First-principles data

Q: What does r2SCAN+rVV10 give for C₇H₉N₃O₂ (space group P1̄)?
A: The C 2p electron count per atom (filled states) is 2.7, the centre of gravity of the occupied C 2p states with respect to the top of the valence band is -5.14 eV, the H 1s electron count per atom (filled states) is 0.6, the centre of gravity of the occupied H 1s states with respect to the top of the valence band is -6.33 eV, the O 2p electron count per atom (filled states) is 4.9 and the centre of gravity of the occupied O 2p states with respect to the top of the valence band is -3.47 eV.

Q: What does r2SCAN+rVV10 give for the 119Sn Mössbauer spectrum of potassium actinium tin bromide KAcSnBr₆ (space group P4₂nm)?
A: The isomer shift (IS) at the Sn site relative to CaSnO₃ or SnO₂ is 4.24 mm/s, the Mössbauer quadrupole splitting of tin is 0.10 mm/s, the main component Vzz of the EFG tensor at Sn is -1.21 ×10²¹ V/m² and the ηQ(Sn) is 0.03.

Q: What does DFT (r2SCAN) give for Mn4Co11Ga5 (space group R-3m)?
A: The nearest-neighbour spacing d(Co–Co) is 2.41 Å, the nearest-neighbour bond length d(Co–Ga) is 2.42 Å and the nearest-neighbour bond length d(Mn–Co) is 2.42 Å.

Task: estimate the DFT (r2SCAN) result for the praseodymium iron boride PrFe₄B₄ (space group P4₂/n).
Answer: DOS(EF) 0.43 per eV per atom

Q: What does DFT (r2SCAN) give for intermetallic Sr₂PdAl₇ (space group P4̄m2)?
A: The width of the hyperbolic frequency range is 0.00 eV and the average interband ε₂ between 800 and 2500 nm is 27.

Q: What does DFT (r2SCAN) give for intermetallic Fe₂Ga₉ (space group P2₁/c)?
A: The nearest-neighbour bond length d(Fe–Ga) is 2.37 Å.

Q: What does DFT (r2SCAN) give for PbBe₂B₂O₆ (space group P1̄)?
A: The calculated Eg^dir is 4.33 eV and the calculated Eg^SOC is 3.61 eV.

Task: estimate the DFT (r2SCAN) result for Ca4InAl (space group C2/c).
Answer: V/N 32.3 Å^3/atom

Task: estimate the r2SCAN+rVV10 shifted to the HSE06 gap result for trigonal Bi₂Ge₂Te₅.
Answer: long-wavelength refractive index 5.75, high-frequency relative permittivity 33.1, refractive index at 589 nm 6.12, birefringence in the long-wavelength limit 0.230, birefringence (λ = 589 nm) 0.283 and optical absorption edge at 1 μm⁻¹ (direct transitions only) 1.08 eV

Q: What does hybrid DFT (HSE06) give for Nd4GeO8 (space group Pnma) (remark: 4f levels left out)?
A: The calculated Eg^dir is 5.16 eV.

Task: estimate the hybrid DFT (HSE06) result for the nickel palladium telluride NiPdTe₆ (space group R3̄).
Answer: calculated E_gap 0.00 eV

Q: What does DFT (r2SCAN) give for the lanthanum osmium oxide La₃OsO₇ (space group Cmcm)?
A: The mean Bader effective charge QB of La is 2.15 e, the mean Bader effective charge QB of Os is 2.32 e and the mean Bader effective charge QB of O is -1.25 e.

Task: estimate the DFT (r2SCAN) result for BiCd₂O₆P (space group Cmc2₁).
Answer: mean Bader atomic volume of bismuth 19.9 Å^3, mean Bader atomic volume of cadmium 14.6 Å^3, mean Bader atomic volume of phosphorus 2.9 Å^3 and mean Bader atomic volume of oxygen 14.0 Å^3

Q: What does DFT (r2SCAN) give for intermetallic La₂Rh₅Cu₅ (space group Pmmm)?
A: The ρλ figure of merit along the worst transport axis is 34.9 ×10⁻¹⁶ Ω m².

Task: estimate the DFT (r2SCAN) result for Rh₂YGeSi (space group I4mm).
Answer: ρλ figure of merit along the worst transport axis 19.8 ×10⁻¹⁶ Ω m²

Task: estimate the DFT (r2SCAN) result for SnLa₂O₂S₃ (space group Pnma).
Answer: energy separation ΔE to the next valence band 0.00 eV

Q: What does r2SCAN+rVV10 give for KSbPo₂ (space group C2/c)?
A: The mean Bader atomic volume of potassium is 22.9 Å^3, the mean Bader atomic volume of antimony is 34.4 Å^3 and the mean Bader atomic volume of polonium is 52.7 Å^3.

Q: What does r2SCAN + spin-orbit coupling give for palladium(II) fluoride (PdF₂) (space group P3₁21)?
A: The Eg (r2SCAN+SOC) is 1.03 eV.

Task: estimate the r2SCAN+rVV10 result for RbTlHgBr4 (space group P21/m).
Answer: main component Vzz of the EFG tensor at Rb -2.43 ×10²¹ V/m², ηQ(Rb) 0.32, modulus of the rubidium nuclear quadrupole coupling e²Qq/h 7.85 MHz, highest Rb NQR frequency 3.99 MHz, main component Vzz of the EFG tensor at Tl -3.92 ×10²¹ V/m² and ηQ(Tl) 0.93

Q: What does hybrid DFT (HSE06) give for Ga₃O₇P (space group R3m)?
A: The calculated E_gap is 5.43 eV.

Q: What does DFT (r2SCAN) give for yttrium monoxide (YO) (space group R3̄m)?
A: The Y 4d electron count per atom (filled states) is 1.5, the band center ε_4d − EF of occupied Y states is -3.74 eV, the O 2p electron count per atom (filled states) is 4.9 and the band center ε_2p − EF of occupied O states is -5.17 eV.

Q: What does DFT (r2SCAN) give for intermetallic LaNi₄Zn₈ (space group I4/mmm)?
A: The DOS(EF) is 0.61 per eV per atom.

Q: What does r2SCAN + spin-orbit coupling give for the magnesium zinc oxide Mg₃ZnO₄ (space group Cm)?
A: The spin splitting of the valence band is 0.00 meV and the conduction band spin-splitting energy is 0.00 meV.

Task: estimate the r2SCAN+U result for the potassium plutonium hafnium oxide K₂PuHfO₆ (space group Fm3̄m).
Answer: main component Vzz of the EFG tensor at K 0.156 ×10²¹ V/m², ηQ(K) 0.00, modulus of the potassium nuclear quadrupole coupling e²Qq/h 0.227 MHz, highest K NQR frequency 0.114 MHz, main component Vzz of the EFG tensor at Hf 0.50 ×10²¹ V/m² and ηQ(Hf) 0.00